{"compound": "H/Ge(111) at a coverage of one H on every top-layer Ge atom", "system": "etch step (*Ge)GeH2Cl + HCl(g) → *GeH + GeH2Cl2(g) (HCl breaking the last Ge-Ge back bond), 1.25 nm² cell", "method": "r2SCAN+rVV10", "new Ge-H bond length in the product [Å]": 1.54}